Calculated properties

LaMoAl₄ (space group Pmma, orthorhombic)
functional: PET-OMat-S (machine-learned potential)
modulus of rigidity (Hill average): 34.37 GPa
E_Hill: 88.68 GPa
polycrystalline Poisson's ratio ν (Hill average): 0.290
polycrystalline longitudinal elastic wave velocity vl: 4.957 km s⁻¹
transverse acoustic velocity vT in polycrystalline form: 2.696 km s⁻¹
θD from the mean sound velocity: 329.5 K

CaMgPH (space group P6₃mc, hexagonal)
functional: MACE-MPA-0 (machine-learned potential)
modulus of rigidity (Hill average): 34.67 GPa
E_Hill: 85.88 GPa
elastic stiffness coefficient c11: 103.5 GPa
elastic stiffness coefficient c12: 42.12 GPa
elastic stiffness coefficient c13: 30.73 GPa
elastic stiffness coefficient c33: 83.57 GPa

NiAgRu₃ (space group Cm, monoclinic)
functional: MACE-MPA-0 (machine-learned potential)
modulus of rigidity (Hill average): 86.35 GPa
E_Hill: 225.8 GPa
polycrystalline Poisson's ratio ν (Hill average): 0.308
polycrystalline longitudinal elastic wave velocity vl: 5.297 km s⁻¹
transverse acoustic velocity vT in polycrystalline form: 2.792 km s⁻¹
θD from the mean sound velocity: 384.8 K

kotulskite (PdTe) (space group P6₃/mmc, hexagonal)
functional: MACE-MPA-0 (machine-learned potential)
modulus of rigidity (Hill average): 15.78 GPa
E_Hill: 44.68 GPa
elastic stiffness coefficient c11: 114.2 GPa
elastic stiffness coefficient c12: 85.69 GPa
elastic stiffness coefficient c13: 71.33 GPa
elastic stiffness coefficient c33: 108.3 GPa

WCo₃Ni₄ (space group I4/mmm, tetragonal)
functional: MACE-MPA-0 (machine-learned potential)
modulus of rigidity (Hill average): 115.0 GPa
E_Hill: 295.3 GPa
elastic stiffness coefficient c11: 334.8 GPa
elastic stiffness coefficient c12: 186.7 GPa
elastic stiffness coefficient c13: 160.2 GPa
elastic stiffness coefficient c33: 365.2 GPa

Cu₂HgSnS₂Se₂ (space group Ama2, orthorhombic)
functional: PET-OMat-S (machine-learned potential)
modulus of rigidity (Hill average): 20.65 GPa
E_Hill: 55.11 GPa
maximum zone-centre phonon frequency ω_max of the modelled cell: 274.5 cm-1
total energy with respect to the Fmm2-ordered phase: 17.58 meV per atom
polycrystalline Poisson's ratio ν (Hill average): 0.334
polycrystalline longitudinal elastic wave velocity vl: 3.755 km s⁻¹

GaVO₄ (space group P1, triclinic)
functional: PET-MAD-S 1.6+D3(BJ) (machine-learned potential)
modulus of rigidity (Hill average): 46.52 GPa
E_Hill: 112.8 GPa
polycrystalline Poisson's ratio ν (Hill average): 0.212
polycrystalline longitudinal elastic wave velocity vl: 5.375 km s⁻¹
transverse acoustic velocity vT in polycrystalline form: 3.248 km s⁻¹
θD from the mean sound velocity: 472.4 K

SiGe5 (space group P21/m)
functional: MACE-MPA-0 (machine-learned potential)
modulus of rigidity (Hill average): 43.66 GPa
E_Hill: 109.9 GPa
polycrystalline Poisson's ratio ν (Hill average): 0.259
HV (empirical estimate): 6.592 GPa
polycrystalline longitudinal elastic wave velocity vl: 5.311 km s⁻¹
transverse acoustic velocity vT in polycrystalline form: 3.029 km s⁻¹